Formula & Space group & Case & Theory & Result \\
\hline
ScGe₂SbTe₅ & P3m1 & - & rev-vdW-DF2 & a 4.214 angstrom; c-axis lattice parameter 17.06 angstrom; volumetric mass density 6.012 g/cc; mean nearest-neighbor separation 2.931 angstrom \\
ZrNbCN & P4mm & -1.5% uniaxial strain along [001] & DFT-PBE & a 3.227 angstrom; c-axis lattice parameter 17.90 angstrom; volumetric mass density 7.486 g/cc; mean nearest-neighbor separation 2.221 angstrom; shortest Nb nearest-neighbour distance 2.182 angstrom; longest Nb bond length in the first coordination shell 2.283 angstrom \\